Computed values

## amorphous InGaZnO4 of low density (5.24 g/cm³), O atom (bonded to 2 In and 1 Zn at 1.95 to 2.13 Å), defect-free, quenched sample 8
r2SCAN with semicore states results
remark: such values missed their lab check; a learned potential made the glass
quadrupole coupling C_Q of ¹⁷O: 4.96 MHz